bare (-111) surface of monoclinic ZrO2, surface Zr atom (bonded to 5 O, and to O of the adsorbate; 1.0 Å below the adsorbate-free surface's top heavy atom) beside reacted tBuOH (split into C4H9O (on Zr) and H (on O)), adsorbed at a surface density of 0.75 × 10¹⁴ per cm² by PBEsol ΔSCF on r2SCAN+rVV10 geometries (remark: its lab check passed, but had no case like this; its calibration, in a metal, may not carry over; other products may be lower; less sure for a transition metal in a compound) -> Zr 3d5/2 BE (vs. E_vac of the adsorbate-free surface, one-point calibration to experiment) 186.29 eV